Formula & System & Method & Remark & Result \\
\hline
amorphous 2:3:1 indium-gallium-zinc oxide & O atom (bonded to 2 In and 2 Ga; to 1 In and 2 Ga without the defect; 3.32 Å from the defect) at interstitial H (charge -1; as a hydroxyl; nearest metals Zn at 2.3 Å, Zn at 2.4 Å, In at 2.6 Å, Ga at 2.6 Å and Ga at 2.7 Å) & r2SCAN & such values missed their lab check; a learned potential made the glass; metals trap two of the electrons, and in HSE06 such forms are almost never as stable as charge +1; includes a lasting rearrangement of the glass & C_Q (e²qQ/h) of ¹⁷O -1.08 MHz; EFG asymmetry parameter η 0.71 \\
In-Ga-O in the amorphous phase (In:Ga at. ratio 3:1) & O atom (bonded to 3 In; 3.81 Å from the defect) at an O vacancy holding one H (charge +1; as H on metal; the missing O was bonded to 4 In; nearest metals In at 2.0 Å, In at 2.2 Å, In at 2.4 Å, In at 2.6 Å and In at 3.3 Å) & LAK on r²SCAN geometries & such values missed their lab check; a learned potential made the glass & C_Q (e²qQ/h) of ¹⁷O 4.26 MHz \\
Ga-Zn-O in the amorphous phase (Ga:Zn at. ratio 2:1) & O atom (bonded to 1 Ga and 2 Zn; 2.39 Å from the defect) at an O vacancy holding one H (charge -1; as H on metal; the missing O was bonded to 2 Ga and 2 Zn; nearest metals Ga at 1.6 Å, Ga at 2.1 Å, Zn at 2.4 Å, Zn at 3.3 Å and Zn at 3.4 Å) & LAK on r²SCAN geometries & such values missed their lab check; a learned potential made the glass; metals trap two of the electrons; includes a lasting rearrangement of the glass & C_Q (e²qQ/h) of ¹⁷O 5.73 MHz \\
In-Zn-O in the amorphous phase (In:Zn at. ratio 5:1) & O atom (bonded to 3 In; 2.86 Å from the defect) at two interstitial H from a split H2 (charge 0; as one H on metal and a hydroxyl; the metals nearest to either H are In at 1.8 Å, Zn at 2.3 Å, Zn at 2.4 Å, In at 2.8 Å and In at 2.8 Å) & LAK on r²SCAN geometries & such values missed their lab check; a learned potential made the glass & C_Q (e²qQ/h) of ¹⁷O 4.02 MHz \\
amorphous 3:2:1 indium-gallium-zinc oxide & O atom (bonded to 1 In, 1 Ga and 1 Zn; to 1 In, 1 Ga and 2 Zn without the defect; 1.85 Å from the defect) at interstitial H (charge +1; as a hydroxyl; nearest metals Zn at 2.4 Å, In at 2.6 Å, Zn at 2.8 Å, Ga at 3.2 Å and Ga at 3.4 Å) & r2SCAN & such values missed their lab check; a learned potential made the glass & C_Q (e²qQ/h) of ¹⁷O 4.03 MHz; EFG asymmetry parameter η 0.14 \\
Ga-Zn-O in the amorphous phase (Ga:Zn at. ratio 5:1) & O atom (bonded to 3 Ga; 2.25 Å from the defect) at interstitial H (charge -1; as a hydroxyl; nearest metals Ga at 2.4 Å, Ga at 2.5 Å, Ga at 2.8 Å, Ga at 3.0 Å and Ga at 3.2 Å) & LAK on r²SCAN geometries & such values missed their lab check; a learned potential made the glass; metals trap two of the electrons; includes a lasting rearrangement of the glass & C_Q (e²qQ/h) of ¹⁷O 4.24 MHz \\
Ga-Zn-O in the amorphous phase (Ga:Zn at. ratio 1:2) & O atom (bonded to 1 Ga and 3 Zn at 1.88 to 2.42 Å), defect-free quenched configuration #7 & r²SCAN with semicore states & such values missed their lab check; a learned potential made the glass; the sign means little, as η is near 1 & C_Q (e²qQ/h) of ¹⁷O 3.84 MHz \\
amorphous 2:1:2 indium-gallium-zinc oxide & O atom (bonded to 2 In and 2 Zn; to 1 In and 2 Zn without the defect; 3.95 Å from the defect) at an O vacancy (charge 0; the missing O was bonded to 2 In and 1 Zn; nearest metals In at 1.9 Å, Zn at 2.3 Å, Zn at 2.6 Å, In at 2.7 Å and Zn at 3.2 Å) & HSE06 on r²SCAN geometries & such values missed their lab check; a learned potential made the glass; it may ionize in a larger cell & C_Q (e²qQ/h) of ¹⁷O 3.11 MHz \\
amorphous 1:2:1 indium-gallium-zinc oxide & O atom (bonded to 3 In and 1 Zn at 2.11 to 2.20 Å), defect-free quenched configuration #8 & LAK on r²SCAN geometries & such values missed their lab check; a learned potential made the glass & C_Q (e²qQ/h) of ¹⁷O -1.75 MHz \\
In-Ga-O in the amorphous phase (In:Ga at. ratio 1:5) & O atom (bonded to 1 In and 2 Ga; 3.12 Å from the defect) (the higher in coupling of 2 such) at interstitial H (charge -1; as a hydroxyl; nearest metals Ga at 2.4 Å, In at 2.6 Å, Ga at 2.7 Å, Ga at 2.9 Å and Ga at 2.9 Å) & LAK on r²SCAN geometries & such values missed their lab check; a learned potential made the glass; metals trap two of the electrons, and in HSE06 such forms are almost never as stable as charge +1 & C_Q (e²qQ/h) of ¹⁷O 5.42 MHz \\
In-Zn-O in the amorphous phase (In:Zn at. ratio 1:5) & O atom (neighbours Zn at 1.98 Å (which has 4 O), Zn at 2.01 Å (4 O), Zn at 2.02 Å (4 O), Zn at 2.14 Å (4 O), Zn at 2.24 Å (4 O); 2.37 Å from the defect) at an O vacancy (charge +2; the missing O was bonded to 4 Zn; nearest metals Zn at 1.7 Å, Zn at 2.4 Å, Zn at 2.7 Å, Zn at 2.9 Å and In at 3.1 Å) & LAK on r²SCAN geometries & such values missed their lab check; a learned potential made the glass; includes a lasting rearrangement of the glass & C_Q (e²qQ/h) of ¹⁷O 1.47 MHz; EFG asymmetry parameter η 0.80 \\
In-Zn-O in the amorphous phase (In:Zn at. ratio 1:2) & O atom (bonded to 1 In and 3 Zn; to 2 In and 2 Zn without the defect; 3.45 Å from the defect) at an O vacancy (charge +2; the missing O was bonded to 1 In and 3 Zn; nearest metals Zn at 1.6 Å, Zn at 2.2 Å, Zn at 2.2 Å, In at 3.2 Å and In at 3.3 Å) & r2SCAN & such values missed their lab check; a learned potential made the glass; includes a lasting rearrangement of the glass & C_Q (e²qQ/h) of ¹⁷O 4.49 MHz; EFG asymmetry parameter η 0.61 \\
In-Zn-O in the amorphous phase (In:Zn at. ratio 2:1) & O atom (bonded to 2 In and 2 Zn; 2.80 Å from the defect) at interstitial H (charge -1; as H on metal; nearest metals In at 1.8 Å, In at 2.0 Å, Zn at 2.9 Å, Zn at 3.1 Å and In at 3.4 Å) & r2SCAN & such values missed their lab check; a learned potential made the glass; usually not the lowest form at this charge & C_Q (e²qQ/h) of ¹⁷O 2.61 MHz; EFG asymmetry parameter η 0.67 \\
InGaZnO4 in the amorphous state & O atom (bonded to 1 In, 1 Ga and 1 Zn; 3.65 Å from the defect) at an O vacancy holding one H (charge -1; as H on metal; the missing O was bonded to 2 Ga and 1 Zn; nearest metals Ga at 1.4 Å, Zn at 1.9 Å, Ga at 2.3 Å, Ga at 3.0 Å and Zn at 3.4 Å) & LAK on r²SCAN geometries & such values missed their lab check; a learned potential made the glass; it may ionize in a larger cell; metals trap two of the electrons, and in HSE06 such forms are almost never as stable as charge +1 & C_Q (e²qQ/h) of ¹⁷O 4.49 MHz \\
In-Zn-O in the amorphous phase (In:Zn at. ratio 1:3) & O atom (bonded to 2 In and 2 Zn at 1.92 to 2.23 Å), defect-free quenched configuration #7 & r²SCAN with semicore states & such values missed their lab check; a learned potential made the glass & C_Q (e²qQ/h) of ¹⁷O -1.68 MHz \\
amorphous In-Ga-Zn oxide (In:Ga:Zn = 4:1:1) & O atom (bonded to 2 In, 1 Ga and 1 Zn; 2.79 Å from the defect) at an O vacancy with one H 3.7 Å away (charge -1; as H on metal; the missing O was bonded to 4 In; the metals nearest to the vacant site are Ga at 1.7 Å, In at 1.7 Å, In at 1.8 Å, In at 3.2 Å and Zn at 3.6 Å) & r2SCAN & such values missed their lab check; a learned potential made the glass; it may ionize in a larger cell; metals trap two of the electrons, and in HSE06 such forms are almost never as stable as charge +1 & C_Q (e²qQ/h) of ¹⁷O -1.48 MHz; EFG asymmetry parameter η 0.79 \\